tetragonal (P42/nmc) ZrO2 with Ba on 3.12% of the cation sites and compensating vacancies on 1.56% of the O sites, clamped to the polar phase's (001) plane at -2% biaxial strain, in its own lowest orientation, one quasi-random Zr31BaO63 cell
functional: r2SCAN+rVV10
average Born effective charge of Ba: 2.83 e
average Born effective charge of Zr: 5.42 e
average Born effective charge of O: -2.71 e

monoclinic P21/c ZrO₂ with 3.12% cation-site Ba doping and 1.56% of O sites vacant for charge compensation, stress-free, one quasi-random Zr31BaO63 cell
functional: r2SCAN+rVV10
average Born effective charge of Ba: 2.90 e
average Born effective charge of Zr: 5.29 e
average Born effective charge of O: -2.65 e